[PBEsol] Si: silicon with 2 B and 1 N added, and 2 Si removed, in charge state −1, structure 1de0ff: ΔE vs. initial structure = -0.48 eV